Simulation summary

Task: estimate the r²SCAN result for Co2NiAl (I-4m2, #119).
Answer: near-Fermi-level density of states (DOS, window half-width ≈ 0.2 eV) 0.661 states/eV per atom, mean carrier speed at the Fermi energy 2.971 10⁵ m/s, spin polarisation near the Fermi level -56.22 % and largest single-site spin moment (m_max) 1.839 μ_B